| Formula | Case | Method | Remark | QTAIM charge of Cl in the presence of the core hole, including the hole's charge [e] | Gain in QTAIM electron population of the adsorbate due to the core hole (exaggerates the charge transfer) |
|---|---|---|---|---|---|
| bare (10-10) face of GaN | Cl atom (bonded to N of the surface) of reacted Cl2 (split into Cl (on N) and Cl (on Ga)), coverage = 1.01/nm2 | r2SCAN on r2SCAN+rVV10 geometries | other products may be lower; less sure, as electrons probably drifted into a level that the hole pulls down | 0.34 | 0.55 |